Calculated properties

With DFT-PBEsol, we obtain for B4V3 (space group Immm) (-1% biaxial strain parallel to (010)) a DOS near E_F (about ±0.2 eV) of 0.402 states/eV per atom, a strain energy of 3.718 meV/atom and a mean in-plane stress (negative in compression) of -7.081 GPa.
With DFT (r2SCAN), we obtain for C3GeTa4 (space group P-43m) a DOS near E_F (about ±0.2 eV) of 0.337 states/eV per atom.
With DFT (LDA), we obtain for Fe2Mn3Ni5 (space group P4/mmm) (+1.5% biaxial strain parallel to (001)) a DOS near E_F (about ±0.2 eV) of 0.949 states/eV per atom, a DOS spin polarization near E_F of -53.66 % and a maximum local spin moment of 3.419 μB.
Calculations on NbSi4TaV2 (space group Pmmm) (pressure: 16 GPa) with WC yield a DOS near E_F (about ±0.2 eV) of 0.572 states/eV per atom.
With DFT (r2SCAN), we obtain for NiSc (space group Pm-3m) (+3% biaxial strain parallel to (001)) (remark: doubtful: the k-mesh, or the interpolation on it, may be too coarse) a DOS near E_F (about ±0.2 eV) of 0.662 states/eV per atom.
With DFT-PBE, we obtain for NbWCSi (space group P4/mmm) a DOS near E_F (about ±0.2 eV) of 0.596 states/eV per atom and a mean Fermi speed of 5.404 10⁵ m/s.
Calculations on HfS4V (space group P-3m1) (-1.2% biaxial strain parallel to (0001)) with rev-vdW-DF2 (remark: doubtful) yield a DOS near E_F (about ±0.2 eV) of 0.258 states/eV per atom, a DOS spin polarization near E_F of 70.49 %, a maximum local spin moment of 1.047 μB and a strain energy of 3.179 meV/atom.
Calculations on B2Y (space group P6/mmm) (with the lattice vectors of ScB2) with DFT-PBEsol yield a DOS near E_F (about ±0.2 eV) of 0.412 states/eV per atom, a mean Fermi speed of 5.373 10⁵ m/s, a VRH shear modulus G of 218.8 GPa, a VRH Young's modulus of 526.8 GPa, an elastic tensor component C11 of 524.6 GPa and an elastic tensor component C12 of 129.5 GPa.
Calculations on L10 FeNi with DFT (LDA) yield a DOS near E_F (about ±0.2 eV) of 0.668 states/eV per atom, a mean Fermi speed of 4.337 10⁵ m/s, a DOS spin polarization near E_F of -18.09 % and a maximum local spin moment of 2.412 μB. As measured, Fe0.5Ni0.5 (alloy, Fm-3m) has an ordered moment of 2.54 μB (single crystal, for Fe, 300 K, disordered, neutron scattering).
With vdW-DF2, we obtain for Cu2Sb (space group P4/nmm) a DOS near E_F (about ±0.2 eV) of 0.379 states/eV per atom.
With DFT (LDA), we obtain for TaPbSe2 (space group P-6m2) (-1% uniaxial strain along [11-20]) a DOS near E_F (about ±0.2 eV) of 0.369 states/eV per atom, a mean Fermi speed of 5.073 10⁵ m/s and a uniaxial stress σ (positive in tension) of -1.256 GPa.
With DFT-PBEsol, we obtain for CuPt-ordered GaAs0.5Sb0.5 (ε_[0001] = -1%, uniaxial) a DOS near E_F (about ±0.2 eV) of 0.028 states/eV per atom, a strain energy of 0.952 meV/atom and a uniaxial stress σ (positive in tension) of -1.098 GPa.
With DFT-PBE, we obtain for Cr3Mo3Si2 (space group R32) (ε_[0001] = +3%, uniaxial) a DOS near E_F (about ±0.2 eV) of 0.668 states/eV per atom, a strain energy of 11.14 meV/atom and a uniaxial stress σ (positive in tension) of 8.868 GPa.
With rev-vdW-DF2, we obtain for Br2Ni2OS (space group Pmm2) (pressure: 1.5 GPa) a DOS near E_F (about ±0.2 eV) of 0.479 states/eV per atom, a DOS spin polarization near E_F of 16.58 % and a maximum local spin moment of 0.362 μB.
Calculations on OsCoNiSi6 (space group Imm2) with DFT (LDA) yield a DOS near E_F (about ±0.2 eV) of 0.358 states/eV per atom.
Calculations on CHf2N3Ti2 (space group R-3m) (with the lattice vectors of Hf2Zr2CN3) with optB88-vdW yield a DOS near E_F (about ±0.2 eV) of 0.366 states/eV per atom.
With DFT-PBEsol, we obtain for AgCoAl (space group I4mm) (+3% biaxial strain in the (001) plane) a DOS near E_F (about ±0.2 eV) of 0.495 states/eV per atom, a strain energy of 11.43 meV/atom and a mean in-plane stress (negative in compression) of 4.484 GPa.
With DFT (LDA), we obtain for Al2C3Ti5 (space group R-3m) a DOS near E_F (about ±0.2 eV) of 0.332 states/eV per atom.
Calculations on MoWRu4Co2 (space group P-6m2) (+2% biaxial strain in the (0001) plane) with TPSS yield a DOS near E_F (about ±0.2 eV) of 1.133 states/eV per atom, a DOS spin polarization near E_F of -4.26 % and a maximum local spin moment of 1.458 μB.
With DFT (r2SCAN), we obtain for NiPd (space group P-3m1) (-1% biaxial strain parallel to (0001)) a DOS near E_F (about ±0.2 eV) of 1.611 states/eV per atom, a mean Fermi speed of 2.418 10⁵ m/s, a DOS spin polarization near E_F of -77.15 % and a maximum local spin moment of 0.892 μB.
With DFT (LDA), we obtain for BiGa2InP2 (space group P3m1) a DOS near E_F (about ±0.2 eV) of 0.074 states/eV per atom.
Calculations on Zr3Ga2 (space group P4/mbm) with DFT (LDA) yield a DOS near E_F (about ±0.2 eV) of 1.118 states/eV per atom.
With DFT-PBE, we obtain for Co3FeMnNi3 (space group R-3m) ((0001) biaxial strain, ε_∥ = +1.6%, ε_⊥ = 0) a DOS near E_F (about ±0.2 eV) of 1.143 states/eV per atom, a DOS spin polarization near E_F of -21.87 % and a maximum local spin moment of 2.794 μB.
With DFT (LDA), we obtain for AsGaP2Sb2 (space group P3m1) (with the lattice vectors of GaAl2P2As) a DOS near E_F (about ±0.2 eV) of 0.349 states/eV per atom.
Calculations on CdGe2O4Pt (space group Cm) with DFT-PBE yield a DOS near E_F (about ±0.2 eV) of 0.240 states/eV per atom.
Calculations on AsCuF3Li4 (space group P6/mmm) (ε_[0001] = +0.75%, uniaxial) with DFT (LDA) yield a DOS near E_F (about ±0.2 eV) of 0.444 states/eV per atom.
With r²SCAN+rVV10, we obtain for AsLa2O2 (space group I4/mmm) a DOS near E_F (about ±0.2 eV) of 0.220 states/eV per atom.
With PBE+D3(BJ), we obtain for In3Mg (space group Cmmm) (remark: doubtful: the k-mesh, or the interpolation on it, may be too coarse) a DOS near E_F (about ±0.2 eV) of 0.408 states/eV per atom and a mean Fermi speed of 10.04 10⁵ m/s.
With rev-vdW-DF2, we obtain for CGe2Sn3 (space group P3m1) ((0001) biaxial strain, ε_∥ = -3.6%, ε_⊥ = 0) a DOS near E_F (about ±0.2 eV) of 0.294 states/eV per atom, a strain energy of 29.06 meV/atom and a mean in-plane stress (negative in compression) of -5.766 GPa.
Calculations on CSiSnV (space group P3m1) with DFT-PBE yield a DOS near E_F (about ±0.2 eV) of 0.510 states/eV per atom, a mean Fermi speed of 2.538 10⁵ m/s, a DOS spin polarization near E_F of 50.74 % and a maximum local spin moment of 2.354 μB.
With BLYP, we obtain for a 2D form of ordered FeS0.5Te0.5 (in-plane uniaxial ε = +1.2%, ⊥ shortest lattice translation) a DOS near E_F (about ±0.2 eV) of 0.706 states/eV per atom.
With WC, we obtain for Co2Mo (space group Fd-3m) (with the lattice vectors of NbCo2) a DOS near E_F (about ±0.2 eV) of 1.686 states/eV per atom, a DOS spin polarization near E_F of -27.17 % and a maximum local spin moment of 0.736 μB.